Crystal	Method	Remark	ΔE‡ for passage through the sheet, relative to the landing site [eV]
single Nb atom on unsupported graphene with one V_C point defect	HSE06+rVV10 on r²SCAN+rVV10 geometries	not checked against measurements; leaving the opening costs more	4.20